Simulation summary

Calculations on a Ga atom (bonded to 4 O; 3.83 Å from the defect) at interstitial H (charge -1; as a hydroxyl; nearest metals Zn at 2.5 Å, Zn at 2.6 Å, In at 2.6 Å, In at 2.8 Å and Ga at 2.9 Å) in non-crystalline InGaZnO4 with HSE06 on r2SCAN geometries (remark: such values missed their lab check; a learned potential made the glass; metals trap two of the electrons, and in HSE06 such forms are almost never as stable as charge +1; includes a lasting rearrangement of the glass) yield a quadrupole interaction constant C_Q of the ⁷¹Ga nucleus of -17.4 MHz.
Calculations on an ordered monolayer of the phosphonic acid C2H7O3P (R-PO(OH)2 → RPO3H* + ½ H2, R = ethyl) on adsorbate-free Cu(111) surface (5.21 molecules per nm², 2 per cell) with rev-vdW-DF2 (remark: this kind of calculation missed its lab check; such changes were mostly too negative) yield a Φ_coated − Φ_uncoated of -1.24 eV.
With detailed balance with unit sticking on rev-vdW-DF2, we obtain for Ir(EtCp)(cod) adsorbed on Ir(111) (cod: 1,5-cyclooctadiene) (remark: this method missed its lab check on binding energies) a base-10 logarithm of the desorption rate constant in s⁻¹ at 200 °C of 4.5, a base-10 logarithm of the desorption rate constant in s⁻¹ at 300 °C of 6.8 and a base-10 logarithm of the desorption rate constant in s⁻¹ at 400 °C of 8.4.
With PBE0-D3(BJ), we obtain for the gas-phase reaction AlMe(OMe)2 → Al(OMe)2 + Me (remark: not checked against measurements) a reaction enthalpy for bond cleavage at 298 K of 340.3 kJ mol⁻¹ and a ΔS(298 K, 1 bar) for the reaction of 150 J/(mol K).